* amorphous indium gallium zinc oxide with an atomic ratio of In:Ga:Zn = 1:3:2, metal with a share of the trapped electrons at an O vacancy holding one H (charge -1; with two electrons trapped on metals): HSE06 ΔSCF on r²SCAN geometries (remark: not checked against measurements; a learned potential made the glass; without the cell's charged background, about 0.2 eV higher per unit of positive charge; most sites may ionize in a larger cell; some sites include a lasting rearrangement of the glass; most sites are probably less stable than at charge +1) site-averaged Zn 2p CLS (5 Zn sites, site BE minus mean Zn BE in the defect-free film) -0.29 eV, lowest Zn 2p chemical shift from the mean zinc binding energy in the defect-free film (5 sites where the atom is zinc) -0.98 eV, highest Zn 2p core-level shift among 5 Zn sites, relative to the mean Zn 2p binding energy of the defect-free film 0.35 eV